First-principles data

compound; system; method; remark; result
melt-quenched amorphous InGaZnO4 (quench rate 270 K/ps); "In atom (neighbours O at 2.07, 2.08, 2.15 and 2.17 Å; nearest metal Zn at 2.91 Å; 4.4 Å from the defect) at an O vacancy (charge +1; the missing O was bonded to 2 In and 1 Ga; nearest metals In at 2.0 Å, In at 2.1 Å, Ga at 2.3 Å, Ga at 3.5 Å and In at 3.8 Å)"; HSE06 on r2SCAN geometries; "not checked against measurements; a learned potential made the glass; this method's Ga and In couplings were 30 to 70% too small in two measured radicals; the isotropic part lacks core polarization; this form is never the stable one in HSE06"; "isotropic ¹¹⁵In HFCC 163 MHz; ¹¹⁵In HFCC (smallest-magnitude principal component) 161 MHz; intermediate-magnitude principal value of the ¹¹⁵In hyperfine tensor 161 MHz; ¹¹⁵In HFCC (largest-magnitude principal component) 168 MHz"
a-In–Ga–Zn–O with cation ratio In:Ga:Zn = 1:1:2; "In atom (neighbours O at 2.04, 2.06, 2.09, 2.21 and 2.42 Å; nearest metal Zn at 3.10 Å; 2.66 Å from the defect) at interstitial H (charge 0; as H on metal; nearest metals Zn at 1.7 Å, Zn at 2.3 Å, In at 2.7 Å, Ga at 2.7 Å and Zn at 3.0 Å)"; r2SCAN; "a learned potential made the glass; this method's Ga and In couplings were 30 to 70% too small in two measured radicals; the isotropic part lacks core polarization; this form is never the stable one in HSE06"; "isotropic ¹¹⁵In HFCC -84.9 MHz; ¹¹⁵In HFCC (smallest-magnitude principal component) -83.2 MHz; intermediate-magnitude principal value of the ¹¹⁵In hyperfine tensor -85.2 MHz; ¹¹⁵In HFCC (largest-magnitude principal component) -86.2 MHz"
amorphous In-Zn-O with In:Zn = 1:2; "In atom (neighbours O at 2.08, 2.14, 2.15, 2.15 and 2.27 Å; nearest metal Zn at 3.05 Å; 4.98 Å from the defect) at an O vacancy (charge +1; the missing O was bonded to 1 In and 2 Zn; nearest metals Zn at 1.9 Å, In at 2.0 Å, Zn at 2.9 Å, Zn at 3.3 Å and Zn at 3.4 Å)"; LAK on r2SCAN geometries; "not checked against measurements; a learned potential made the glass; it may ionize in a larger cell; the isotropic part lacks core polarization; this form is never the stable one in HSE06"; "isotropic ¹¹⁵In HFCC 44.3 MHz; ¹¹⁵In HFCC (smallest-magnitude principal component) 43.1 MHz; intermediate-magnitude principal value of the ¹¹⁵In hyperfine tensor 43.2 MHz; ¹¹⁵In HFCC (largest-magnitude principal component) 46.5 MHz"
amorphous In-Ga-O with In:Ga = 1:2; "In atom (neighbours O at 2.10, 2.11, 2.21, 2.23, 2.36 and 2.46 Å; nearest metal Ga at 3.15 Å; 4.54 Å from the defect) at an O vacancy (charge +1; the missing O was bonded to 1 In and 2 Ga; nearest metals Ga at 1.7 Å, In at 2.1 Å, Ga at 2.5 Å, In at 3.1 Å and Ga at 3.6 Å)"; r2SCAN; "not checked against measurements; a learned potential made the glass; this method's Ga and In couplings were 30 to 70% too small in two measured radicals; the isotropic part lacks core polarization; this form is never the stable one in HSE06"; "isotropic ¹¹⁵In HFCC 33.9 MHz; ¹¹⁵In HFCC (smallest-magnitude principal component) 33.0 MHz; intermediate-magnitude principal value of the ¹¹⁵In hyperfine tensor 33.6 MHz; ¹¹⁵In HFCC (largest-magnitude principal component) 35.1 MHz"
amorphous In-Zn-O with In:Zn = 1:1; "In atom (neighbours O at 2.09, 2.11, 2.11, 2.19 and 2.19 Å; nearest metal Zn at 3.00 Å; 2.99 Å from the defect) at interstitial H (charge 0; as H on metal; nearest metals Zn at 1.7 Å, Zn at 1.8 Å, In at 3.0 Å, In at 3.1 Å and Zn at 3.2 Å)"; LAK on r2SCAN geometries; "a learned potential made the glass; the structure isn't a minimum in HSE06; the isotropic part lacks core polarization; this form is never the stable one in HSE06"; "isotropic ¹¹⁵In HFCC -51.6 MHz; ¹¹⁵In HFCC (smallest-magnitude principal component) -50.0 MHz; intermediate-magnitude principal value of the ¹¹⁵In hyperfine tensor -51.2 MHz; ¹¹⁵In HFCC (largest-magnitude principal component) -53.5 MHz"
a-In–Ga–Zn–O with cation ratio In:Ga:Zn = 2:3:1; "In atom (neighbours O at 2.10, 2.13, 2.16, 2.21, 2.23 and 2.36 Å; nearest metal Ga at 3.03 Å; 4.51 Å from the defect) at an O vacancy holding one H (charge 0; as H on metal; the missing O was bonded to 2 Ga and 1 Zn; nearest metals Zn at 2.1 Å, In at 2.1 Å, In at 2.5 Å, Ga at 3.2 Å and Ga at 3.6 Å)"; r2SCAN; "not checked against measurements; a learned potential made the glass; this method's Ga and In couplings were 30 to 70% too small in two measured radicals; the isotropic part lacks core polarization; this form is never the stable one in HSE06"; "isotropic ¹¹⁵In HFCC 89.7 MHz; ¹¹⁵In HFCC (smallest-magnitude principal component) 88.1 MHz; intermediate-magnitude principal value of the ¹¹⁵In hyperfine tensor 88.7 MHz; ¹¹⁵In HFCC (largest-magnitude principal component) 92.2 MHz"
amorphous In-Zn-O with In:Zn = 1:3; "In atom (neighbours O at 2.07, 2.11, 2.11, 2.14 and 2.44 Å; nearest metal Zn at 2.93 Å; 4.7 Å from the defect) at an O vacancy (charge +1; the missing O was bonded to 2 In and 1 Zn; nearest metals Zn at 1.8 Å, In at 2.2 Å, In at 2.3 Å, Zn at 3.2 Å and Zn at 3.3 Å)"; r2SCAN; "not checked against measurements; a learned potential made the glass; it may ionize in a larger cell; this method's Ga and In couplings were 30 to 70% too small in two measured radicals; the isotropic part lacks core polarization; this form is never the stable one in HSE06"; "isotropic ¹¹⁵In HFCC 195 MHz; ¹¹⁵In HFCC (smallest-magnitude principal component) 191 MHz; intermediate-magnitude principal value of the ¹¹⁵In hyperfine tensor 191 MHz; ¹¹⁵In HFCC (largest-magnitude principal component) 203 MHz"
a-In–Ga–Zn–O with cation ratio In:Ga:Zn = 2:1:2; "In atom (neighbours O at 2.08, 2.08, 2.10 and 2.11 Å; nearest metal Zn at 3.23 Å; 4.71 Å from the defect) at an O vacancy (charge +1; the missing O was bonded to 1 In, 1 Ga and 1 Zn; nearest metals Ga at 1.7 Å, Zn at 1.9 Å, In at 2.1 Å, Zn at 3.3 Å and In at 3.4 Å)"; HSE06 on r2SCAN geometries; "not checked against measurements; a learned potential made the glass; this method's Ga and In couplings were 30 to 70% too small in two measured radicals; the isotropic part lacks core polarization; this form is never the stable one in HSE06"; "isotropic ¹¹⁵In HFCC 111 MHz; ¹¹⁵In HFCC (smallest-magnitude principal component) 108 MHz; intermediate-magnitude principal value of the ¹¹⁵In hyperfine tensor 108 MHz; ¹¹⁵In HFCC (largest-magnitude principal component) 117 MHz"
amorphous In-Ga-O with In:Ga = 1:1; "In atom (neighbours O at 2.05, 2.08, 2.14, 2.15 and 2.44 Å; nearest metal In at 3.19 Å; 3.5 Å from the defect) at an O vacancy (charge +1; the missing O was bonded to 1 In and 2 Ga; nearest metals Ga at 1.7 Å, Ga at 2.0 Å, In at 2.3 Å, In at 3.5 Å and In at 3.5 Å)"; HSE06 on r2SCAN geometries; "not checked against measurements; a learned potential made the glass; this method's Ga and In couplings were 30 to 70% too small in two measured radicals; the isotropic part lacks core polarization; this form is never the stable one in HSE06"; "isotropic ¹¹⁵In HFCC 65.8 MHz; ¹¹⁵In HFCC (smallest-magnitude principal component) 63.7 MHz; intermediate-magnitude principal value of the ¹¹⁵In hyperfine tensor 64.1 MHz; ¹¹⁵In HFCC (largest-magnitude principal component) 69.6 MHz"
a-In–Ga–Zn–O with cation ratio In:Ga:Zn = 2:1:1; "In atom (neighbours O at 2.09, 2.16, 2.17, 2.17, 2.19 and 2.59 Å; nearest metal Ga at 3.00 Å; 4.67 Å from the defect) at an O vacancy (charge +1; the missing O was bonded to 1 In, 1 Ga and 1 Zn; nearest metals Ga at 1.8 Å, In at 2.3 Å, Zn at 2.6 Å, Ga at 3.4 Å and Zn at 3.5 Å)"; HSE06 on r2SCAN geometries; "not checked against measurements; a learned potential made the glass; it may ionize in a larger cell; this method's Ga and In couplings were 30 to 70% too small in two measured radicals; the isotropic part lacks core polarization; this form is never the stable one in HSE06"; "isotropic ¹¹⁵In HFCC 73.4 MHz; ¹¹⁵In HFCC (smallest-magnitude principal component) 72.3 MHz; intermediate-magnitude principal value of the ¹¹⁵In hyperfine tensor 72.3 MHz; ¹¹⁵In HFCC (largest-magnitude principal component) 75.7 MHz"
a-In–Ga–Zn–O with cation ratio In:Ga:Zn = 1:2:1; metal with the most spin at an O vacancy (charge +1); LAK on r2SCAN geometries; "not checked against measurements; a learned potential made the glass; the isotropic part lacks core polarization; such forms are almost never the stable ones; some sites may ionize in a larger cell"; "isotropic ¹¹⁵In hyperfine coupling (mean over 8 sites where that is In) 4572 MHz; lowest ¹¹⁵In Fermi contact hyperfine coupling over 8 sites where the metal in question is In 1390 MHz; maximum isotropic ¹¹⁵In hyperfine coupling constant among 8 sites where that atom is In 7212 MHz; scatter (1σ) of the isotropic ¹¹⁵In hyperfine coupling (over 8 sites where that is In) 1910 MHz"
a-In–Ga–Zn–O with cation ratio In:Ga:Zn = 3:1:1; "In atom (neighbours O at 2.07, 2.07, 2.16, 2.19 and 2.37 Å; nearest metal In at 3.32 Å; 2.62 Å from the defect) at an O vacancy (charge +1; the missing O was bonded to 4 In; nearest metals In at 2.1 Å, In at 2.2 Å, In at 2.6 Å, In at 2.6 Å and In at 3.7 Å)"; HSE06 on r2SCAN geometries; "not checked against measurements; a learned potential made the glass; the structure isn't a minimum in HSE06; it may ionize in a larger cell; this method's Ga and In couplings were 30 to 70% too small in two measured radicals; the isotropic part lacks core polarization; this form is never the stable one in HSE06"; "isotropic ¹¹⁵In HFCC 138 MHz; ¹¹⁵In HFCC (smallest-magnitude principal component) 135 MHz; intermediate-magnitude principal value of the ¹¹⁵In hyperfine tensor 136 MHz; ¹¹⁵In HFCC (largest-magnitude principal component) 143 MHz"
amorphous In-Zn-O with In:Zn = 1:5; "In atom (neighbours O at 2.08, 2.17, 2.18, 2.23, 2.26 and 2.31 Å; nearest metal Zn at 2.85 Å; 4.32 Å from the defect) at an O vacancy (charge +1; the missing O was bonded to 2 In and 2 Zn; nearest metals Zn at 2.0 Å, In at 2.3 Å, Zn at 2.5 Å, In at 2.9 Å and Zn at 3.3 Å)"; HSE06 on r2SCAN geometries; "not checked against measurements; a learned potential made the glass; it may ionize in a larger cell; this method's Ga and In couplings were 30 to 70% too small in two measured radicals; the isotropic part lacks core polarization; this form is never the stable one in HSE06"; "isotropic ¹¹⁵In HFCC 197 MHz; ¹¹⁵In HFCC (smallest-magnitude principal component) 196 MHz; intermediate-magnitude principal value of the ¹¹⁵In hyperfine tensor 196 MHz; ¹¹⁵In HFCC (largest-magnitude principal component) 201 MHz"
amorphous In-Ga-Zn oxide (In:Ga:Zn = 4:1:1); "In atom (neighbours O at 2.04, 2.07, 2.13 and 2.15 Å; nearest metal Zn at 3.14 Å; 2.51 Å from the defect) at an O vacancy holding one H (charge 0; as H on metal; the missing O was bonded to 1 In and 2 Ga; nearest metals In at 1.9 Å, Zn at 2.0 Å, In at 2.4 Å, In at 2.5 Å and Ga at 3.4 Å)"; HSE06 on r2SCAN geometries; "not checked against measurements; a learned potential made the glass; the structure isn't a minimum in HSE06; this method's Ga and In couplings were 30 to 70% too small in two measured radicals; the isotropic part lacks core polarization; this form is never the stable one in HSE06"; "isotropic ¹¹⁵In HFCC -38.0 MHz; ¹¹⁵In HFCC (smallest-magnitude principal component) -25.5 MHz; intermediate-magnitude principal value of the ¹¹⁵In hyperfine tensor -43.0 MHz; ¹¹⁵In HFCC (largest-magnitude principal component) -45.6 MHz"
amorphous In-Ga-Zn oxide (In:Ga:Zn = 3:1:2); "In atom (neighbours O at 2.08, 2.11, 2.13, 2.20 and 2.34 Å; H at 2.01 Å; nearest metal Zn at 3.12 Å; 2.01 Å from the defect) at an O vacancy holding two H (charge +1; as two H on metals; the missing O was bonded to 2 In, 1 Ga and 1 Zn; nearest metals In at 2.1 Å, In at 2.1 Å, Ga at 2.3 Å, Zn at 2.8 Å and Ga at 3.3 Å)"; HSE06 on r2SCAN geometries; "a learned potential made the glass; this method's Ga and In couplings were 30 to 70% too small in two measured radicals; the isotropic part lacks core polarization; this form is never the stable one in HSE06"; "isotropic ¹¹⁵In HFCC -48.0 MHz; ¹¹⁵In HFCC (smallest-magnitude principal component) -46.0 MHz; intermediate-magnitude principal value of the ¹¹⁵In hyperfine tensor -48.1 MHz; ¹¹⁵In HFCC (largest-magnitude principal component) -49.9 MHz"
a-In–Ga–Zn–O with cation ratio In:Ga:Zn = 3:2:1; "In atom (neighbours O at 2.15, 2.15, 2.15 and 2.31 Å; H at 2.19 Å; nearest metal Ga at 2.89 Å; 1.83 Å from the defect) at an O vacancy holding one H (charge 0; as H on metal; the missing O was bonded to 1 In, 2 Ga and 1 Zn; nearest metals In at 1.8 Å, Ga at 2.0 Å, Zn at 2.2 Å, Ga at 2.5 Å and Ga at 3.5 Å)"; LAK on r2SCAN geometries; "not checked against measurements; a learned potential made the glass; it may ionize in a larger cell; the isotropic part lacks core polarization; this form is never the stable one in HSE06"; "isotropic ¹¹⁵In HFCC 1224 MHz; ¹¹⁵In HFCC (smallest-magnitude principal component) 1170 MHz; intermediate-magnitude principal value of the ¹¹⁵In hyperfine tensor 1178 MHz; ¹¹⁵In HFCC (largest-magnitude principal component) 1323 MHz"